When the intrinsic stacking fault on (111) in BAs (F-43m) (under 3% tensile strain along the plane's normal, counting the work against that constant stress, repeated every 48 Å) is calculated with TASK on r²SCAN geometries (remark: not checked against measurements; a shift away from the gap comes only from the repetition), the calculated bandgap narrowing is 0.002 eV, the VBM shift relative to the perfect crystal is 0.040 eV and the E_CBM − E_CBM(perfect crystal) is 0.038 eV.
When the extrinsic stacking fault (ESF) on (111) in AlP (F-43m, #216) (periodic images 51 Å apart) is calculated with r2SCAN (remark: not checked against measurements; a shift away from the gap comes only from the repetition), the calculated bandgap narrowing is -0.015 eV, the VBM shift relative to the perfect crystal is 0.020 eV and the E_CBM − E_CBM(perfect crystal) is 0.035 eV.
We ran r2SCAN on the (111) intrinsic stacking fault in ZnTe (F-43m, #216) (periodic images 49 Å apart) (remark: not checked against measurements; a shift away from the gap comes only from the repetition) and found that its calculated bandgap narrowing is 0.000 eV, its VBM shift relative to the perfect crystal is 0.009 eV and its E_CBM − E_CBM(perfect crystal) is 0.008 eV.
When the three-layer twin on (111) in Si (Fd-3m, #227) (two interfaces together, periodic repeat of 57 Å) is calculated with HSE06 on r²SCAN geometries (remark: not checked against measurements; a shift away from the gap comes only from the repetition), the calculated bandgap narrowing is 0.014 eV, the VBM shift relative to the perfect crystal is 0.044 eV and the E_CBM − E_CBM(perfect crystal) is 0.030 eV.